Computed values

Calculations on Ba$_3$SnO$_4$ [No. 38] with WC yield a hole effective mass (harmonic mean over directions) of 0.637 m_0. With LAK, we obtain for Cr$_2$GaC MAX phase [No. 194] a D(E) averaged from about 0.2 eV below to about 0.2 eV above E$_F$ of 0.603 states/eV per atom. Calculations on Mo3S4Te2 [P-3m1] with mBEEF (remark: doubtful: it includes the strain energy of another functional's geometry) yield a formation energy of -0.39 eV atom⁻¹. Calculations on CBrN [Pmmn] with HSE06+D3 yield a computed E$_g$ of 6.50 eV. Calculations on Sc$_2$AuGa$_3$ [No. 156] with OFR2 yield a mean atomic volume of 17.9 Å^3/atom. With r2SCAN meta-GGA, we obtain for Ti$_6$Cd$_2$C [No. 225] a density of 5.897 g/cm^3, a mean nearest-neighbour distance of 2.305 angstrom, a cell length a of 8.389 angstrom and a ⟨d⟩ from the Cd site to its 12 NNs of 2.966 angstrom. With DFT-LDA, we obtain for Bi2Te3-type In$_2$Te$_3$ (sheared by +2.25% between the [1$\bar{1}$00] and [11$\bar{2}$0] axes) a computed E$_g$ of 0.00 eV. When unstrained In2Te3 (α, F-43m) is measured, the band gap is 1.1 eV (298 K). Calculations on Ba$_5$Hf$_4$O$_{13}$ [No. 139] with MACE-MPA-0 (machine-learned potential) yield a formation energy of -3.46 eV atom⁻¹. Calculations on In$_6$Al$_2$O [No. 225] with vdW-DF2 yield a D(E) averaged from about 0.2 eV below to about 0.2 eV above E$_F$ of 0.628 states/eV per atom. With DFT (PBEsol), we obtain for Ti$_2$TaOs [No. 123] a formation energy of -0.35 eV atom⁻¹. With r²SCAN+rVV10, we obtain for Ba$_2$Pd$_6$GaAs [No. 166] (uniaxial strain ∥ [0001]: -0.5%) a mean atomic volume of 21.5 Å^3/atom. Calculations on AuPd2CoSn2 [P3m1] with PET-OMat-S (machine-learned potential) yield a mean atomic volume of 17.0 Å^3/atom. Calculations on Rb$_2$BaSn$_2$Se$_4$ [No. 12] with SOGGA11-X yield a computed direct band gap of 2.544 eV. Calculations on CuBC$_4$N$_4$ [No. 215] with HSE06 hybrid DFT yield a computed E$_g$ of 4.81 eV. Calculations on hexagonal AlLa3MnS7 [P6_3] (FM spin arrangement) with PBEsol+SOC yield a net magnetic moment μ of 0.42 μB per atom. With GW (G₀W₀@r²SCAN), we obtain for Sn$_3$ZrSSe$_7$ [No. 8] a computed direct band gap of 1.141 eV. With PBEsol+DMFT, we obtain for D022 VAl3 [I4/mmm] (+1% biaxial strain in the (110) plane) a maximum long-time d-shell magnetic moment in the paramagnetic phase of 0.175 μB, a maximum short-time (τ = 0) d-shell moment of 1.853 μB and an effective mass enhancement of 1.267. Calculations on Mn$_3$Pd$_5$ [No. 10] with DFT (PBEsol) yield a cell length a of 5.400 angstrom, a length of lattice vector b of 3.884 angstrom, a unit-cell parameter c of 5.401 angstrom, a density of 10.23 g/cm^3, a mean nearest-neighbour distance of 2.665 angstrom and a lattice parameter β (conventional cell) of 92.50 degrees. With r2SCAN meta-GGA, we obtain for Ba$_2$AuCuP$_2$ [No. 187] (P = 6 GPa) a D(E) averaged from about 0.2 eV below to about 0.2 eV above E$_F$ of 0.136 states/eV per atom. With r2SCAN meta-GGA, we obtain for Zr$_3$VIn$_2$C$_2$ [No. 156] a cell length a of 3.291 angstrom, a unit-cell parameter c of 14.61 angstrom, a density of 7.006 g/cm^3 and a mean nearest-neighbour distance of 2.435 angstrom. Calculations on AgCu$_4$In$_3$ [No. 156] with TM yield a D(E) averaged from about 0.2 eV below to about 0.2 eV above E$_F$ of 0.341 states/eV per atom. With r2SCAN meta-GGA, we obtain for Sc$_2$GeS$_4$ [No. 227] (at the lattice parameters of Sc$_2$GeSe$_4$) a compression modulus of 38 GPa. Calculations on MnGa$_2$Al$_6$ [No. 189] (uniaxial strain ∥ [0001]: +2%) with DFT (PBEsol) yield a strain energy of 2.114 meV atom⁻¹ and a uniaxial stress (tension positive) of 2.109 GPa. Calculations on Pd$_2$NiIn [No. 123] with MACE-MPA-0 (machine-learned potential) yield a compression modulus of 129 GPa. Calculations on CaN$_6$ [No. 70] ((100) in-plane biaxial strain of -3.6%) with B3PW91 yield a computed direct band gap of 4.935 eV. With TASK, we obtain for KFeSe$_2$ [No. 15] ((001) in-plane biaxial strain of +1.5%) a computed E$_g$ of 1.52 eV. Calculations on NaNbTe2 [P-6m2] with MACE-MPA-0 (machine-learned potential) yield a Hill shear modulus of 27.64 GPa, an aggregate Young's modulus Y (VRH) of 68.86 GPa, a C$_{11}$ of 87.53 GPa, a C$_{12}$ of 23.25 GPa, a C$_{13}$ of 24.27 GPa and a C$_{33}$ of 87.71 GPa. With rev-vdW-DF2, we obtain for Mo$_3$S$_2$Te$_4$ [No. 156] (at the lattice parameters of Sn$_3$S$_2$Te$_4$) a net magnetic moment μ of 0.45 μB per atom. With MACE-MPA-0 (machine-learned potential), we obtain for Nb6AlSnC2 [Fm-3m] a compression modulus of 180 GPa. With r2SCAN meta-GGA, we obtain for MgGeO$_3$ [No. 146] (-3.6% (0001) biaxial strain, out-of-plane dimension fixed) (remark: doubtful) a hole effective mass (harmonic mean over directions) of 2.094 m_0. Calculations on Ba$_3$GeO [No. 221] (at the lattice parameters of Ba$_3$SnO) with DFT (PBEsol) yield a Hill shear modulus of 24.78 GPa, an aggregate Young's modulus Y (VRH) of 59.86 GPa, a C$_{11}$ of 70.53 GPa, a C$_{12}$ of 15.97 GPa, a C$_{44}$ of 23.24 GPa and a ν$_{VRH}$ of 0.208. Calculations on ThTeF$_2$ [No. 59] with SevenNet-l3i5 (machine-learned potential) (remark: doubtful: it relaxed to a cell whose proportions differ from the given one's by over 8%; without LO-TO splitting) yield a highest Γ-point phonon frequency of 329 cm⁻¹.